## Al1 Cu1 S1 Te1 [I2_12_12_1], Cd replacing Al (Cd(Al)), 1 in 8
PBEsol results
calculated widest gap near the Fermi level: 0.593 eV
calculated gap between filled and empty levels: 0.000 eV